First-principles data

With PBE0-D3(BJ)/SMD//B3LYP-D4, we obtain for the aqueous cleavage of the Si-O bond of SiF2-O in the ring SiF2O(SiH2O)4 (a cluster model of SiO2) by water (associative mechanism, in pure water, 3 extra water molecules treated explicitly) (remark: this method missed its lab check) a Gibbs energy of the reactant complex relative to the separated reactants (25 °C) of 23.3 kJ/mol, a Gibbs energy of the first transition state relative to the separated reactants (Si-O forms, 25 °C) of 39.1 kJ/mol, a Gibbs energy of the first intermediate relative to the separated reactants (adduct, 25 °C) of 22.3 kJ/mol, a Gibbs energy of the second intermediate relative to the separated reactants (adduct, 25 °C) of 32.5 kJ/mol, a Gibbs energy of the third intermediate relative to the separated reactants (adduct, 25 °C) of 39.6 kJ/mol and a Gibbs energy of the product complex relative to the separated reactants (25 °C) of 22.7 kJ/mol.
With r²SCAN, we obtain for an O vacancy holding one H (charge 0; as H on metal; the missing O was bonded to 2 In and 1 Zn; nearest metals In at 1.8 Å, In at 2.0 Å, In at 2.6 Å, Ga at 3.2 Å and Ga at 3.3 Å) in amorphous InGaZnO4 generated with a cooling rate of 270 K/ps (remark: not checked against measurements; a learned potential made the glass; this form is never the stable one in HSE06) a standard deviation of the whole ESR pattern from In, Ga and H hyperfine splittings of 437.0 mT, a standard deviation of the whole ESR pattern from In, Ga and H hyperfine splittings (without the nucleus that adds most) of 54.1 mT and a participation ratio of the spin (as a share of a cell of about 170 atoms) of 0.039.
With RPA+rSE@PBEsol//r2SCAN+rVV10, we obtain for ZrCl4 on the 2×1 Si(100) surface, each dimer half OH- and half H-terminated, with the OH ends all on one side of the row (associative (non-dissociative) adsorption at 0.85 nm⁻²) (remark: not checked against measurements) an adsorption energy (negative if bound) of -1.39 eV.
Calculations on wurtzite AlN with 4.17% B on the cation sublattice ((0001) film, -1% epitaxial strain, one Al46B2N48 SQS supercell) with r²SCAN (remark: not checked against measurements) yield a lattice constant a of 3.055 Å and a lattice constant c of 4.973 Å.
With r2SCAN on r2SCAN+rVV10 geometries, we obtain for the adsorbed product of the step Hf(NMe2)4 → Hf(NMe2)3* + NMe2* on Ru(0001) slab with an ordered (2×2) overlayer of O adatoms in threefold hcp positions (¼ monolayer) (adsorbate coverage of 0.99 per nm²) (remark: the product may have lower forms) a work function with the adsorbate of 3.71 eV.
Calculations on a C atom (in C3H9Si; bonded to 3 H and Si; one of 3 alike) of the adsorbed product of the step O-H* + SiMe3Cl → O-SiMe3* + HCl on amorphous SiO2 with 4.1 OH per nm² (coverage 0.69 per nm²) with PBEsol ΔSCF on r2SCAN+rVV10 geometries (remark: not checked against measurements; one small patch, and a learned potential made the glass; the surface is metastable, as it has a lower form; the product may have lower forms) yield a core-level C 1s binding-energy shift (relative to C bonded to 3 H and Si in gaseous SiMe3Cl) of -0.42 eV.
Calculations on wurtzite AlN with 12.5% Zn on the cation sublattice compensated by V_N on 4.17% of N sites (0 GPa, Al42Zn6N46 quasirandom supercell, single configuration, one polar domain) with r2SCAN+rVV10 (remark: not checked against measurements) yield a piezoelectric constant e33 of 1.45 C/m², a piezoelectric constant e31 of -0.55 C/m², a piezoelectric constant e15 of -0.32 C/m² and a piezoelectric constant e31,f of a clamped film of -0.99 C/m².
Calculations on the gas-phase dissociative ionization e⁻ + WCl5(PMe3) → WCl5⁺ + PMe3 + 2 e⁻ with B2GP-PLYP-D3(BJ)//ωB97X-D3(BJ) (remark: not checked against measurements) yield a thermochemical threshold energy at 0 K of 10.15 eV.